Computed values

the reaction CH2C(O)O* → CHC(O)O* + H* on Ru(10-15); rev-vdW-DF2 (remark: this method missed its lab check); barrier height from the adsorbed reactant to the transition state: 0.63 eV
Ru(chd)(CO)3 adsorbed on Ru/Si-terminated CsCl-type RuSi(110) precovered with 12.9 Si per nm², 1.7 nm² cell, chd: 1,3-cyclohexadiene; rev-vdW-DF2; Bader net charge Q_ads: -0.11 e; Δφ on adsorption: 0.26 eV; highest harmonic wavenumber of the adsorbate: 3053 cm^-1
a-SiO2 (4.1 OH/nm²), reaction O-H* + MoO2Cl2 → O-MoO2Cl* + HCl at a full inhibitor layer of trimethoxy(propyl)silane (bound by Si(nPr)(OMe)3 + H* → SiC5H13O2* + CH4O; 2.8 per nm²), less one molecule per cell,, lateral cell area 1.45 nm², under 10 Pa of gas; transition-state theory on rev-vdW-DF2//r2SCAN+rVV10 (remark: not checked against measurements; one patch of a glass that a learned potential made; the slab has a lower form; with estimated vibrations); log₁₀ of the net reaction rate per surface site (s⁻¹) at 250 °C, side reactions ignored: -2.3; log₁₀ of the net reaction rate per surface site (s⁻¹) at 400 °C, side reactions ignored: -1.9; log₁₀ of the net reaction rate per surface site (s⁻¹) at 550 °C, side reactions ignored: -1.6
3C-SiC (F-43m) at a substitutional N doping level of 4.5×10²⁰/cm³ (0.926% of Si sites), neutral dopants in a periodic supercell, lattice constants fixed at the undoped r2SCAN values, 3m site symmetry, without SOC; r2SCAN meta-GGA (remark: not checked against measurements); magnetic moment per impurity atom: 1 Bohr magnetons; on-site magnetic moment of nitrogen: 0.19 Bohr magnetons; local magnetic moment on the neighbors of N: 0.29 Bohr magnetons
gaseous Al(CH2SiMe3)Cl2, name: dichloro(trimethylsilylmethyl)aluminium; binary-encounter-Bethe (BEB) theory on Hartree-Fock orbitals with an ωB97M-V threshold (remark: not checked against measurements); total electron-impact ionization cross section at 12 eV: 0.300 Å²; total electron-impact ionization cross section at 15 eV: 2.33 Å²; total electron-impact ionization cross section at 20 eV: 7.90 Å²; total electron-impact ionization cross section at 30 eV: 15.5 Å²; total electron-impact ionization cross section at 50 eV: 21.6 Å²; total electron-impact ionization cross section at 70 eV: 22.7 Å²
reaction 2 Ni(dmap)2(g) + 2 SiHCl3(g) → Ni2Si(s) + 4 CH3N(CH3)CH2C(CH3)O(g) + SiCl4(g) + 2 H2(g) + 2 HCl(g), dmap: 1-dimethylamino-2-propoxide; rev-vdW-DF2 (remark: this method missed its lab check, putting depositions too far uphill); electronic energy change of the reaction, ΔE: 1.91 eV; ΔG_rxn (200 °C, each gas at 1 bar): -3.12 eV; ΔG_rxn (300 °C, each gas at 1 bar): -4.03 eV; ΔG_rxn (400 °C, each gas at 1 bar): -4.93 eV
initially bare amorphous InGaZnO4 slab with 0.9 O/nm² removed and 2 F added in place of each, 1.16 nm² slab cell; r2SCAN+rVV10 (remark: one patch of a glass that a learned potential made); mean net atomic charge (Bader) before modification, surface In that gains 1 added F neighbours: 1.88 e; mean QTAIM (Bader) atomic charge of surface In in the modified surface, 1 added F attached: 1.94 e; starting mean length of the surviving In–O back bonds at surface In to which 1 added F will be bonded: 2.101 angstrom; avg. In-O back bond length, modified surface, intact bonds, surface In with 1 added F: 2.093 angstrom
amorphous In-Ga-Zn oxide (In:Ga:Zn = 1:1:2), O atom (neighbours Ga at 1.83 Å (which has 4 O), Ga at 1.90 Å (4 O), Zn at 1.92 Å (3 O); 2.69 Å from the defect) at an O vacancy holding two H (charge +1; as two H on metals; the missing O was bonded to 1 Ga and 2 Zn; nearest metals Ga at 1.9 Å, Zn at 2.0 Å, Zn at 2.2 Å, Zn at 3.2 Å and Ga at 3.3 Å); r2SCAN meta-GGA (remark: a learned potential made the glass; the structure isn't a minimum in HSE06; this form is never the stable one in HSE06); A_iso(¹⁷O): -9.1 MHz; smallest-magnitude ¹⁷O A-tensor principal component: 2.9 MHz; ¹⁷O HFC tensor principal value of intermediate magnitude: 3.0 MHz; ¹⁷O hyperfine coupling A_zz (largest-magnitude principal value): -33.1 MHz
beta-Si3N4 in P63/m, C on Si's site next to interstitial H, charge 0, spin 1/2, about Cs symmetry, nucleus: Si with 4 N at 1.72 to 1.80 Å, 2.93 Å from the atom with the most spin, mean of 2 alike; r2SCAN on HSE06 geometries (remark: this charge is never the stable one); integrated spin magnetization in the atom's Voronoi volume: 0.024 electrons
the aqueous cleavage of the Si-N bond of Si(CH3)(NH2)2-NHSiH3 (a cluster model of SiCN) by HF, 3 further explicit waters, etchant at 1 mol/L, associative path; LC-ωPBE-D3(BJ)/SMD//B3LYP-D4 (remark: this method missed its lab check); ΔG(INT3, adduct) vs. separated reactants at 25 °C: -51.6 kJ/mol; ΔG‡ of TS4 measured from the separated reactants (Si–F bond-forming step, 25 °C): -10.2 kJ/mol; Gibbs free energy of the fourth intermediate (adduct) relative to the separated reactants at 25 °C: -42.6 kJ/mol; Gibbs free energy of the fifth intermediate (adduct) relative to the separated reactants at 25 °C: -2.6 kJ/mol; Gibbs energy of the sixth transition state relative to the separated reactants (H transfer, 25 °C): -1.6 kJ/mol; Gibbs free energy of intermediate 6 (adduct) relative to the separated reactants at 25 °C: -9.6 kJ/mol
amorphous indium-zinc oxide (1:3 In:Zn), O atom (neighbours Zn at 1.90 Å (which has 4 O), Zn at 2.04 Å (4 O), In at 2.14 Å (5 O), In at 2.19 Å (6 O)), melt-quench model no. 2, without defects, 1 eV smearing, energy calibration from the experimental ZnO peak position; r2SCAN with a full core hole (remark: not checked against measurements; a learned potential made the glass); X-ray absorption cross-section σ at O K-edge peak 1 of 3: 0.84 Mb; O K-edge absorption cross section at the 2nd of 3 peaks: 1.01 Mb; O K-edge XANES peak cross-section (peak 3 of 3): 0.38 Mb
Si (silicon) in #227, interstitial Cr atom at an intrinsic stacking fault (ISF) on (111), q = +1; r2SCAN meta-GGA; QTAIM charge of Cr at the energetically most favorable site in the fault: 0.80 e; nearest-neighbour distance of Cr at the lowest-energy site in the fault: 2.589 angstrom; net atomic charge of Cr from Bader analysis, far from the fault: 0.76 e; shortest interatomic distance to Cr at a site far from the fault: 2.471 angstrom